Calculated properties

1. YCu (space group Pm-3m): PBE a-axis length 3.482 Å; vs experiment: a = 3.476 Å (CsCl type, 298 K)